trigonal BaSi2 [P-3m1], (11-20) surface, 4.1 Å film; PBE; surface energy σ 0.59 J/m2
TiMoN2 [P-3m1, no. 164], (10-10) surface, 4.9 Å thick; LDA; surface energy σ 2.35 J/m2